[PBEsol] (110) SrCaPCl surface (#123), 6.1 Å thick: surface energy = 0.3 J/m²
[HSE06@PBE] Cd2SeTe (P3m1), (11-20) surface, 8.9 Å film: calculated smallest direct gap = 2.226 eV
[PBEsol] In2AlN3 (Cmc21), (100) surface, 5.1 Å film: surface energy = 1.7 J/m²
[LAK] ordered Si₀.₅Ge₀.₂₅Sn₀.₂₅ (#160), point defect Sb_{Sn}, 1/7 substitution (remark: doubtful): density of states within about 0.4 eV of the Fermi level = 0.163 states/eV per atom
[PET-OMat-S (machine-learned potential)] Heusler MnCo₂Si (#225), point defect V_{Mn}⁰, supercell size: 32 atoms, reference: pure elements: formation energy = 1.2 eV
[PBEsol] Mo2N (R-3m), (11-20) surface, 7.3 Å film (remark: doubtful: it includes the strain energy of another functional's geometry): surface energy = 3.1 J/m²
[AM05] Mo3WGe4Si4 (I4mm) (remark: doubtful: it includes the strain energy of another functional's geometry): energy of mixing from WGeSi and MoGeSi in the I4mm structure = -1.092 meV/atom
[MACE-MPA-0+D3(BJ) (machine-learned potential)] ordered Ba₀.₅Sr₀.₅Hf₀.₅Zr₀.₅O₃ (#129): formation energy = -3.5 eV per atom
[r²SCAN] Si₃H (#164), ultrathin sheet, 1L nanosheet (remark: doubtful: it includes the strain energy of another functional's geometry): formation energy = 0.0 eV per atom
[r²SCAN] (100) ordered Zr₀.₅Ti₀.₅Si surface (#11), 10.3 Å thick: work function = 3.6 eV
[PBEsol] LaB₂O₄Cl (#2), point defect Co_{B} (site 1 of 2), 1/8 substitution: net spin moment of the cell = 4 μB, largest spin moment on one atom = 2.498 μB
[HSEsol] Hg2ZnTe3 (P1), neutral Te vacancy (site 3 of 6), 24-atom cell: calculated widest gap near the Fermi level = 1.111 eV, calculated gap between filled and empty levels = 1.111 eV
[PBEsol] L10 NiPd: density of states within about 0.2 eV of the Fermi level = 1.608 states/eV per atom, mean Fermi velocity = 2.915 10⁵ m/s, spin polarisation near the Fermi level = -73.16 %, shear modulus (Hill average) = 82.76 GPa, Young's modulus (Hill average) = 219.5 GPa, elastic constant C11 = 322.2 GPa
[PBEsol] LaYB₆C₆ (#160) (remark: doubtful: the cell and its end members may not have kept one structure): energy of mixing from LaB3C3 and YB3C3 in the R3m structure = 40.99 meV/atom
[PBEsol+U] CaMnO₃ (#62), point defect N_{O} (5-fold site), 8.33% N-doped (remark: not the ground state; doubtful): net spin moment of the cell = 11 μB, largest spin moment on one atom = 2.607 μB
[PBE] Ti₂PtPdSi₂ (#31), point defect As_{Si} (next to 1 Pd, 3 Pt and 5 Ti), 1/8 substitution: calculated gap between filled and empty levels = 0.000 eV
[r²SCAN] (100) AgNiIn surface (#107), 9.4 Å thick: density of states within about 0.2 eV of the Fermi level = 0.547 states/eV per atom
[PET-OMat-S+D3(BJ) (machine-learned potential)] Al2TeSe (R3m): volume = 27 Å³ per atom
[PBE] La₂GaAl₂As (#44), point defect La_{Ga}⁰, periodic cell with 30 atoms: density of states within about 0.4 eV of the Fermi level = 0.390 states/eV per atom
[PBEsol] (001) CoCu₂ surface (#139), 11.0 Å thick: surface energy = 1.9 J/m²
[PBE0] Al3GaSb4 (P-43m) (remark: doubtful: it includes the strain energy of another functional's geometry): energy of mixing from GaSb and AlSb in the F-43m structure = 1.246 meV/atom
[r²SCAN+SOC] VMoN₂ (#187), point defect Ru_{Mo}, 1/8 substitution (remark: doubtful: the average over energy may be far from the value at the Fermi level itself, and can even change the other way): density of states within about 0.4 eV of the Fermi level = 0.488 states/eV per atom
[PBE] (001) MnP-type NiSi surface (#62), 5.5 Å thick (remark: doubtful: it includes the strain energy of another functional's geometry): surface energy = 2.0 J/m²
[Stillinger-Weber (force field)] Cd4Hg4Te7Se (P3m1): shear modulus (Hill average) = 17.90 GPa, Young's modulus (Hill average) = 47.25 GPa, elastic constant C11 = 68.87 GPa, elastic constant C12 = 32.52 GPa, elastic constant C13 = 29.48 GPa, elastic constant C33 = 72.20 GPa